Calculated properties

Formula	Symmetry	Case	Functional	Remark	a<sub>iso</sub>(²⁷Al) [MHz]	²⁷Al dipolar hyperfine coupling b (A<sub>∥</sub> = a<sub>iso</sub> + 2b) [MHz]
AlN	-	point defect C<sub>Al</sub>, charge 0, spin 1/2, about Cs symmetry, nucleus: Al with 4 N at 1.87 to 2.00 Å, 3.08 Å from the atom with the most spin, mean of 2 alike	r2SCAN on HSE06 geometries	the isotropic part lacks core polarization	21.3	1.71
α-Al<sub>2</sub>O<sub>3</sub>	-	point defect P<sub>O</sub>, charge 0, spin 1/2, about C2 symmetry, nucleus: Al with 6 O at 1.86 to 1.97 Å, 4.71 Å from the atom with the most spin, mean of 2 alike	HSE06	the isotropic part lacks core polarization	10.9	1.29
Si	-	B<sub>Si</sub>-Al<sub>Si</sub> pair, charge -1, spin 1/2, about C3v symmetry, nucleus: Al with 1 B at 2.28 Å and 3 Si at 2.46 Å, part of the defect, 2.28 Å from the atom with the most spin	PBEsol on HSE06 geometries	probably depends on the cell's size; the isotropic part lacks core polarization	19.0	9.55
monoclinic HfO<sub>2</sub>	P2<sub>1</sub>/c	H<sub>i</sub>-Al<sub>Hf</sub> pair, charge -1, spin 1/2, about C1 symmetry, nucleus: Al with 6 O at 1.87 to 2.13 Å, part of the defect, 4.24 Å from the atom with the most spin	DD-PBE0 on HSE06 geometries	this charge is never the stable one; the isotropic part lacks core polarization	0.52	0.11
rutile SnO2	P42/mnm	Al on Sn's site, charge 0, spin 1/2, about C2v symmetry, nucleus: Al with 6 O at 1.85 to 2.12 Å, part of the defect, 2.12 Å from the atom with the most spin	HSE06	the isotropic part lacks core polarization	-11.5	0.91